Simulation summary

With r2SCAN+rVV10, we obtain for GeH4 adsorbed on the fluorinated α-Al2O3(0001) surface with a bridging F density of 15.3 nm⁻² (molecularly adsorbed at 0.73 per nm²) a shortest adsorbate-surface Ge(ads)···F(surf) contact (non-bonded) of 3.55 Å and a largest change in germanium-hydrogen bond length on adsorption of 0.002 Å.